Computed values

## molybdenum tin silicide (MoSnSi) in P3212, no. 153, -2% isotropic strain within the (0001) plane
HSE06@PBE results
theoretical E_g^dir: 0.882 eV